Task: estimate the r2SCAN result for Ba on C's site in C (space group Fd-3m) (charge -2).
Answer: Ba off-site displacement Δr 0.00 Å